formula & symmetry & system & method & substitution energy E_sub [eV] \\
\hline
Sc7CBr12 & R3 & Se at the Br position (Se_Br) (site 3 of 4), substituted fraction x = 1/24 & r2SCAN & 0.54 \\